Computed values

According to DFT (LDA), Pd₅Al (space group No. 59) (remark: doubtful: it includes the strain energy of another functional's geometry) has an E_form of -0.44 eV/atom.
At the r²SCAN+SOC level, silicon mononitride (space group No. 58) (at a pressure of 8 GPa) shows a volume of 11.8 A^3/atom.